1. a-Ga-Zn-O (cation ratio Ga:Zn = 2:1), Ga atom (bonded to 4 O at 1.80 to 1.92 Å), defect-free, melt-quenched sample 8: r2SCAN with semicore states (remark: such values missed their lab check; a learned potential made the glass) quadrupole coupling C_Q of ⁷¹Ga 32.1 MHz
2. amorphous In-Ga oxide (In:Ga = 1:2), Ga atom (bonded to 4 O; 3.44 Å from the defect) at an O vacancy holding one H (charge -1; as H on metal; the missing O was bonded to 2 In and 1 Ga; nearest metals In at 1.6 Å, Ga at 1.8 Å, In at 2.5 Å, Ga at 3.1 Å and Ga at 3.3 Å): HSE06 on r2SCAN geometries (remark: such values missed their lab check; a learned potential made the glass; metals trap two of the electrons, and in HSE06 such forms are almost never as stable as charge +1) quadrupole coupling C_Q of ⁷¹Ga 17.7 MHz
3. amorphous In-Ga-Zn oxide (In:Ga:Zn = 1:4:1), Ga atom (bonded to 4 O at 1.81 to 1.89 Å) (the lower in coupling of 2 such), defect-free, quenched sample 8: r2SCAN with semicore states (remark: such values missed their lab check; a learned potential made the glass) quadrupole coupling C_Q of ⁷¹Ga -24.4 MHz
4. amorphous In-Ga oxide (In:Ga = 1:5), Ga atom (bonded to 5 O; to 4 O without the defect; 3.36 Å from the defect) at an O vacancy holding one H (charge -1; as H on metal; the missing O was bonded to 3 Ga; nearest metals Ga at 1.4 Å, Ga at 1.9 Å, Ga at 2.0 Å, Ga at 3.2 Å and Ga at 3.5 Å): LAK on r2SCAN geometries (remark: such values missed their lab check; a learned potential made the glass; metals trap two of the electrons, and in HSE06 such forms are almost never as stable as charge +1) quadrupole coupling C_Q of ⁷¹Ga -12.8 MHz
5. amorphous Ga-Zn oxide (Ga:Zn = 5:1), Ga atom (bonded to 4 O; 3.69 Å from the defect) at interstitial H (charge -1; as a hydroxyl; nearest metals Ga at 2.5 Å, Ga at 2.8 Å, Ga at 2.8 Å, Ga at 2.8 Å and Zn at 3.2 Å): LAK on r2SCAN geometries (remark: such values missed their lab check; a learned potential made the glass; metals trap two of the electrons) quadrupole coupling C_Q of ⁷¹Ga 26.7 MHz
6. amorphous Ga-Zn oxide (Ga:Zn = 1:1), Ga atom (bonded to 5 O; to 4 O without the defect; 3.89 Å from the defect) at an O vacancy holding two H (charge +2; as one H on metal and a hydroxyl; the missing O was bonded to 2 Ga and 1 Zn; nearest metals Ga at 1.9 Å, Ga at 1.9 Å, Ga at 3.5 Å, Zn at 3.8 Å and Ga at 3.8 Å): r2SCAN meta-GGA (remark: such values missed their lab check; a learned potential made the glass; includes a lasting rearrangement of the glass) quadrupole coupling C_Q of ⁷¹Ga 25.5 MHz, field-gradient asymmetry η 0.59